Simulation summary

InCuAu₂ (Fm3̄m) by r2SCAN+rVV10 => average DOS within approximately ±0.2 eV of the Fermi level 0.253 states/eV per atom, average vF 13.92 10⁵ m/s
Pd₂La₃Ge₄ (C2/m), uniaxial [010] strain of +1% by DFT-PBEsol => average DOS within approximately ±0.2 eV of the Fermi level 0.546 states/eV per atom, strain-induced change in total energy 0.680 meV per atom, uniaxial stress (tension positive) 1.061 GPa
ZnPbSe₂ (R3̄m), 1.5 GPa by optB88-vdW => average DOS within approximately ±0.2 eV of the Fermi level 0.052 states/eV per atom
Co₃AgRu₃ (R3m) by DFT-PBEsol => average DOS within approximately ±0.2 eV of the Fermi level 1.267 states/eV per atom, DOS spin polarization near EF -16.99 %, largest local magnetic moment (spin contribution) 1.505 μB
MnCuSn (I4mm), at 8 GPa by DFT-HSE06 => average DOS within approximately ±0.2 eV of the Fermi level 0.355 states/eV per atom, DOS spin polarization near EF -45.30 %, largest local magnetic moment (spin contribution) 3.920 μB
Zr₂Hf₂CN₃ (P3m1) by DFT (LDA) => average DOS within approximately ±0.2 eV of the Fermi level 0.262 states/eV per atom
NiPdPt₂Co₂ (P4mm), biaxially strained by +1.5% in the (001) plane by mBEEF => average DOS within approximately ±0.2 eV of the Fermi level 0.866 states/eV per atom, DOS spin polarization near EF -66.26 %, largest local magnetic moment (spin contribution) 2.145 μB
NbZr₄CN₄ (R3m), (0001) in-plane biaxial strain of +3.6%, no out-of-plane cell relaxation by DFT-r2SCAN (remark: doubtful: the k-mesh, or the interpolation on it, may be too coarse) => average DOS within approximately ±0.2 eV of the Fermi level 0.345 states/eV per atom
CrS (P6₃/mmc), biaxially strained by +2.4% in the (0001) plane by DFT-r2SCAN => average DOS within approximately ±0.2 eV of the Fermi level 1.062 states/eV per atom, average vF 2.512 10⁵ m/s, largest local magnetic moment (spin contribution) 3.318 μB, orbital magnetic moment of the most magnetic element -0.020 μB, strain-induced change in total energy 8.399 meV per atom, average in-plane stress (tensile positive) 3.380 GPa; vs experiment: unstrained CrS (monoclinic, C2/c): ordered moment = 3.4 μB (for Cr, neutron diffraction)
VNiGe (P-6m2), +3% shear strain between [0001] and [1-100] by MS1 => average DOS within approximately ±0.2 eV of the Fermi level 0.994 states/eV per atom, average vF 1.947 10⁵ m/s
Cd₅S₃SeTe (R3m), 2 GPa by DFT-PBEsol => average DOS within approximately ±0.2 eV of the Fermi level 0.146 states/eV per atom
Co4Ag3Al (Cm), no spin by DFT-PBEsol => average DOS within approximately ±0.2 eV of the Fermi level 1.425 states/eV per atom, ΔE vs. the FM-initialized calculation 125.9 meV per Co atom
HfTiNi2Ge4 (P4mm) by DFT-PBEsol => average DOS within approximately ±0.2 eV of the Fermi level 0.691 states/eV per atom, G_Hill 75.08 GPa, Hill Young's modulus EH 190.4 GPa, single-crystal elastic constant C11 221.0 GPa, single-crystal elastic constant C12 91.43 GPa, single-crystal elastic constant C13 102.2 GPa
In₂AuIrCd₄ (P6̄m2) by DFT-HSE06 => average DOS within approximately ±0.2 eV of the Fermi level 0.209 states/eV per atom
Cr2MoTe6 (C2/m), on the lattice of V2MoTe6 by rVV10 (remark: doubtful) => average DOS within approximately ±0.2 eV of the Fermi level 0.596 states/eV per atom, DOS spin polarization near EF 12.12 %, largest local magnetic moment (spin contribution) 2.370 μB
ZnMg₇ (P6̄m2), uniaxial [11̄00] strain of +1% by HSE12s (remark: doubtful) => average DOS within approximately ±0.2 eV of the Fermi level 0.321 states/eV per atom
NbWSi₃C₅ (P3m1) by DFT-r2SCAN => average DOS within approximately ±0.2 eV of the Fermi level 0.298 states/eV per atom
RuCr₃V₂ (R3̄m), with the lattice vectors of Ta₂Cr₃Ru by DFT-PBEsol => average DOS within approximately ±0.2 eV of the Fermi level 1.623 states/eV per atom, DOS spin polarization near EF 14.01 %, largest local magnetic moment (spin contribution) 0.451 μB
La2Pd4Al3Si (P-4m2), +0.8% biaxial strain in the (100) plane by DFT-PBEsol (remark: doubtful) => average DOS within approximately ±0.2 eV of the Fermi level 0.647 states/eV per atom
TaHf₃C₂N₂ (R3̄m) by SCAN => average DOS within approximately ±0.2 eV of the Fermi level 0.268 states/eV per atom
Sc4Au3Zn (P4/mmm) by DFT (LDA) => average DOS within approximately ±0.2 eV of the Fermi level 0.758 states/eV per atom
Sn₂AuTe₃ (Immm) by v2-sregTM => average DOS within approximately ±0.2 eV of the Fermi level 0.400 states/eV per atom
Al₄RuPt₂ (R3m), with the lattice vectors of Ni₂RuAl₄ by r2SCAN+rVV10 (remark: doubtful: the average over energy may be far from the value at the Fermi level itself, and can even change the other way) => average DOS within approximately ±0.2 eV of the Fermi level 0.510 states/eV per atom
PdCo (Pm3̄m) by GW (G0W0@PBE) => average DOS within approximately ±0.2 eV of the Fermi level 1.778 states/eV per atom, DOS spin polarization near EF -84.25 %